We ran MACE-MPA-0 (machine-learned potential) on ScTaCoSi₂ (#12) (+1% biaxial strain parallel to (010)) and found that its strain energy is 2.661 meV/atom and its mean biaxial stress (tension positive) is 2.858 GPa.

When MgCdSeTe (R3m) (-2% biaxial strain in the (10-10) plane) is calculated with DFT (PBEsol), the strain energy is 4.860 meV/atom and the mean biaxial stress (tension positive) is -1.224 GPa.

When Chevrel-phase Mo₃S₄ (sheared by +1.5% between the [112̄0] and [0001] axes) is calculated with GAM, the strain energy is 0.324 meV/atom and the shearing stress is 0.378 GPa.

We ran PET-OMAD-S (machine-learned potential) on Ta₂V₃W (#166) (-2% biaxial strain parallel to (112̄0)) and found that its strain energy is 10.15 meV/atom and its mean biaxial stress (tension positive) is -5.607 GPa.

When lithium oxide (Li₂O) (#62) (under uniaxial strain of +0.75% in the [001] direction) is calculated with PET-MAD-S 1.6+D3(BJ) (machine-learned potential), the strain energy is 0.211 meV/atom and the tension-positive uniaxial stress is 1.196 GPa.

When BaCr2O5 (Pmmn) (+4.5% uniaxial strain along [001], other dimensions held) is calculated with hybrid DFT (HSE06) (remark: doubtful: two programs disagree under PBEsol), the strain energy is 6.347 meV/atom.

When CsRbH₂ (#123) (-2.4% biaxial strain parallel to (110)) is calculated with PET-MAD-S 1.6 (machine-learned potential), the strain energy is 3.477 meV/atom and the mean biaxial stress (tension positive) is -0.946 GPa.

When TiCo (#221) (under uniaxial strain of -2.4% in the [111] direction) is calculated with MEAM (force field), the strain energy is 7.209 meV/atom and the tension-positive uniaxial stress is -7.869 GPa.

When LiIn₅S₄Se₄ (#111) (+2% axial strain along [110] at fixed cross-section) is calculated with PET-OMAD-S (machine-learned potential), the strain energy is 2.200 meV/atom and the tension-positive uniaxial stress is 1.319 GPa.

We ran DFT (PBEsol) on LaY₂O₄ (#63) (-1.5% biaxial strain parallel to (001)) and found that its strain energy is 5.781 meV/atom and its mean biaxial stress (tension positive) is -4.252 GPa.

We ran PET-OMAD-S (machine-learned potential) on CaPtGa₆ (#123) (+1% biaxial strain parallel to (001)) and found that its strain energy is 0.650 meV/atom and its mean biaxial stress (tension positive) is 0.564 GPa.

We ran vdW-DF3-opt1 on R-niobium pentoxide (under uniaxial strain of +2.4% in the [001] direction) and found that its strain energy is 4.613 meV/atom and its tension-positive uniaxial stress is 4.228 GPa.

When KYbBr₃ (#221) (-0.75% biaxial strain parallel to (111)) is calculated with DFT (r2SCAN) (remark: 4f levels left out), the strain energy is 0.444 meV/atom and the mean biaxial stress (tension positive) is -0.257 GPa.

We ran DFT (PBEsol) on Mn₅Fe₂Ni₇ (#123) (+2.4% biaxial strain parallel to (001)) (remark: doubtful) and found that its strain energy is 9.190 meV/atom.

We ran PET-MAD-S 1.6 (machine-learned potential) on Ge₉Sn (#82) (+1.6% biaxial strain in (001), no Poisson relaxation) and found that its strain energy is 4.723 meV/atom and its mean biaxial stress (tension positive) is 1.911 GPa.

We ran r2SCAN+D3(BJ) on titanium trisulfide (TiS₃) (#11) (sheared by +1.5% between the [010] and [001] axes) and found that its strain energy is 0.305 meV/atom and its shearing stress is 0.349 GPa.

When HfZrVS₆ (#156) (sheared by +4.5% between the [112̄0] and [11̄00] axes) is calculated with MACE-MPA-0+D3(BJ) (machine-learned potential), the strain energy is 5.507 meV/atom and the shearing stress is 2.324 GPa.

We ran EAM (force field) on Fe3Co3Ni (I4mm) (+2.4% biaxial strain in the (110) plane) and found that its strain energy is 1.558 meV/atom and its mean biaxial stress (tension positive) is 0.227 GPa.

When Mo₃RuIrPt (#38) (under uniaxial strain of -2.4% in the [001] direction) is calculated with DFT (PBEsol) (remark: doubtful), the strain energy is 10.08 meV/atom.

When Ag5Au2 (I4/mmm) (+1% biaxial strain in the (100) plane) is calculated with SevenNet-l3i5 (machine-learned potential), the strain energy is 1.264 meV/atom and the mean biaxial stress (tension positive) is 1.137 GPa.

When CaIn₂SiO₆ (#9) (-2.4% biaxial strain parallel to (001)) is calculated with PET-OMAD-S (machine-learned potential), the strain energy is 8.023 meV/atom and the mean biaxial stress (tension positive) is -3.952 GPa.

When A15 Ti₃Ir (under uniaxial strain of +2.25% in the [110] direction) is calculated with r2SCAN-L, the strain energy is -1.484 meV/atom and the tension-positive uniaxial stress is 1.233 GPa.

We ran SevenNet-l3i5 (machine-learned potential) on Cd2LaNi (Cmcm) (+0.75% uniaxial strain along [010]) and found that its strain energy is 0.178 meV/atom and its tension-positive uniaxial stress is 0.339 GPa.

When AuCuBr₆ (#148) (-3% biaxial strain parallel to (0001)) is calculated with DFT (PBEsol), the strain energy is 2.689 meV/atom and the mean biaxial stress (tension positive) is -0.527 GPa.